Calculated properties

interstitial C solute at the asymmetric 52.2° Σ75 (3 -4 0)/(2 -11 10) boundary in fcc Cu, site no. 50 of 70 in order of increasing energy from a machine-learning potential, 1.04 solutes per nm² by r2SCAN meta-GGA → shortest C-Cu distance 1.90 Å, Bader charge of the C solute -0.98 e, Voronoi volume of the C solute 7.5 Å³